According to PBE, CrIr intermetallic (space group P4/mmm) has a magnetic moment per atom of 0.0 μB/atom.

At the HSEsol level, Cs2SrCl4 (space group I4/mmm) shows a magnetic moment per atom of 0.0 μB/atom.

According to r2SCAN+U, CsCr2F5 (cesium chromium fluoride) (space group Cmmm) has a magnetic moment per atom of 0.0 μB/atom.

According to r2SCAN+D4, zinc blende CdTe (space group F-43m) has a magnetic moment per atom of 0.0 μB/atom.

According to r2SCANh, LuHfSbO6 (space group P2/c) has a magnetic moment per atom of 0.0 μB/atom.

According to r2SCAN+U+rVV10, ZnMnF4 (space group I41md) has a magnetic moment per atom of 0.0 μB/atom.

At the HSE06+D3 level, SiHBr3 (space group P6_3) shows a magnetic moment per atom of 0.0 μB/atom.

According to r2SCAN, 6H-perovskite Ba3YRu2O9 has a magnetic moment per atom of 0.0 μB/atom.